First-principles data

| formula | symmetry | system | experiment | functional | calculated direct band gap [eV] |
|---|---|---|---|---|---|
| TlAlH4 | I4/mcm | - | - | DFT (r2SCAN) | 0.376 |
| HfO2 (hafnium oxide) | P42/nmc, no. 137 | ε_biax = +3% in the (110) plane, all other strains zero | unstrained HfO2 (phase not stated): smallest direct gap = 5.9 eV | GW (G₀W₀@LDA) | 6.450 |
| BaMgSeTe | R3m, no. 160 | - | - | PBE0@PBE | 3.095 |
| alpha-BeSO4 | - | - | - | GW (G₀W₀@PBEsol) | 10.53 |